{"formula": "amorphous 5:1:6 indium-gallium-zinc oxide", "case": "O vacancy holding one H (charge 0; as H on metal; the missing O was bonded to 1 In, 1 Ga and 1 Zn; nearest metals Zn at 1.7 Å, Ga at 1.8 Å, In at 2.3 Å, Zn at 3.4 Å and Zn at 3.5 Å)", "xc": "r2SCAN", "remark": "not checked against measurements; a learned potential made the glass; it may ionize in a larger cell; this form is never the stable one in HSE06", "standard deviation of the full EPR spectrum due to In, Ga and H hyperfine splittings [mT]": 70.5, "standard deviation σ of the entire In, Ga and H hyperfine pattern in ESR after removing the nucleus with the largest contribution [mT]": 13.5, "spin PR (fraction of the ~160-atom supercell)": 0.044}
{"formula": "Ga-Zn-O in the amorphous phase (Ga:Zn at. ratio 1:5)", "case": "O vacancy holding one H (charge 0; as H on metal; the missing O was bonded to 4 Zn; nearest metals Zn at 1.8 Å, Zn at 1.9 Å, Zn at 2.1 Å, Zn at 2.4 Å and Zn at 3.6 Å)", "xc": "r2SCAN", "remark": "not checked against measurements; a learned potential made the glass; this form is never the stable one in HSE06", "standard deviation of the full EPR spectrum due to In, Ga and H hyperfine splittings [mT]": 1.6, "standard deviation σ of the entire In, Ga and H hyperfine pattern in ESR after removing the nucleus with the largest contribution [mT]": 1.0, "spin PR (fraction of the ~150-atom supercell)": 0.058}
{"formula": "Ga-Zn-O in the amorphous phase (Ga:Zn at. ratio 1:2)", "case": "O vacancy (charge +1; the missing O was bonded to 2 Ga and 1 Zn; nearest metals Zn at 1.4 Å, Ga at 2.1 Å, Ga at 2.5 Å, Ga at 2.7 Å and Ga at 3.3 Å)", "xc": "LAK on r2SCAN geometries", "remark": "not checked against measurements; a learned potential made the glass; this form is never the stable one in HSE06", "standard deviation of the full EPR spectrum due to In, Ga and H hyperfine splittings [mT]": 78.3, "standard deviation σ of the entire In, Ga and H hyperfine pattern in ESR after removing the nucleus with the largest contribution [mT]": 1.7, "spin PR (fraction of the ~160-atom supercell)": 0.043}
{"formula": "amorphous 1:2:1 indium-gallium-zinc oxide", "case": "O vacancy with one H 2.0 Å away (charge 0; as H on metal; the missing O was bonded to 2 Ga and 1 Zn; the metals nearest to the vacant site are Ga at 1.6 Å, Zn at 2.1 Å, Ga at 2.3 Å, Ga at 3.1 Å and Zn at 3.1 Å)", "xc": "HSE06 on r2SCAN geometries", "remark": "not checked against measurements; a learned potential made the glass; this form is never the stable one in HSE06", "standard deviation of the full EPR spectrum due to In, Ga and H hyperfine splittings [mT]": 59.9, "standard deviation σ of the entire In, Ga and H hyperfine pattern in ESR after removing the nucleus with the largest contribution [mT]": 4.1, "spin PR (fraction of the ~170-atom supercell)": 0.037}
{"formula": "Ga-Zn-O in the amorphous phase (Ga:Zn at. ratio 5:1)", "case": "O vacancy (charge +1)", "xc": "r2SCAN", "remark": "not checked against measurements; a learned potential made the glass; such forms are almost never the stable ones; some sites may ionize in a larger cell; some sites aren't minima in HSE06", "square root of the second central moment of the full In, Ga and H EPR hyperfine pattern (mean over 32 sites) [mT]": 96.4, "square root of the second central moment of the full In, Ga and H EPR hyperfine pattern, minimum over 32 sites [mT]": 41.3, "total In, Ga and H hyperfine broadening of the ESR signal (1σ), highest of 32 sites [mT]": 170.4, "1σ spread over 32 sites in the rms width of the full EPR spectrum due to In, Ga and H hyperfine splittings [mT]": 35.4}
{"formula": "amorphous 2:1:1 indium-gallium-zinc oxide", "case": "O vacancy with one H 2.3 Å away (charge 0; as H on metal; the missing O was bonded to 4 In; the metals nearest to the vacant site are In at 1.9 Å, In at 2.3 Å, In at 2.6 Å, In at 2.8 Å and In at 3.5 Å)", "xc": "LAK on r2SCAN geometries", "remark": "not checked against measurements; a learned potential made the glass; this form is never the stable one in HSE06", "standard deviation of the full EPR spectrum due to In, Ga and H hyperfine splittings [mT]": 338.3, "standard deviation σ of the entire In, Ga and H hyperfine pattern in ESR after removing the nucleus with the largest contribution [mT]": 25.4, "spin PR (fraction of the ~170-atom supercell)": 0.039}
{"formula": "amorphous In-Ga-Zn oxide (In:Ga:Zn = 1:1:2)", "case": "O vacancy with one H 4.7 Å away (charge 0; as H on metal; the missing O was bonded to 1 In and 2 Zn; the metals nearest to the vacant site are In at 1.6 Å, Zn at 2.2 Å, Zn at 2.4 Å, Zn at 3.1 Å and Ga at 3.4 Å)", "xc": "r2SCAN", "remark": "not checked against measurements; a learned potential made the glass; it may ionize in a larger cell; this form is never the stable one in HSE06", "standard deviation of the full EPR spectrum due to In, Ga and H hyperfine splittings [mT]": 339.0, "standard deviation σ of the entire In, Ga and H hyperfine pattern in ESR after removing the nucleus with the largest contribution [mT]": 32.7, "spin PR (fraction of the ~160-atom supercell)": 0.049}